Computed values

When KNb$_{12}$C$_{8}$Se$_{8}$ [P3m1, no. 156] is calculated with r2SCAN, the net moment is 0.00 μB/atom.